Computed values

Within r2SCAN meta-GGA, Al₃Co₄Ge in Im-3m, cubic is found to have an elastic shear modulus of 117 GPa and a Young modulus of 291 GPa.